First-principles data

Formula, Space group, Functional, Result
Ti8CN7, Fm-3m, DFT (r2SCAN), absorptive part of the interband relative permittivity at 3 eV 4.1; absorptive part of the interband relative permittivity at 5 eV 8.7
lanthanum rhodium selenide (La6RhSe5), C2/m, r²SCAN+rVV10, d_NN(La–Rh) 2.91 angstrom; d_NN(La–Se) 3.04 angstrom
LiGd(CN2)2, P21/m, DFT (r2SCAN), enthalpy of formation -0.84 eV per atom
C19H14O2S3, P-1, r²SCAN+rVV10, Bader volume averaged over C sites 10.5 Å^3; Bader volume averaged over H sites 6.4 Å^3; Bader volume averaged over O sites 17.6 Å^3; Bader volume averaged over S sites 25.1 Å^3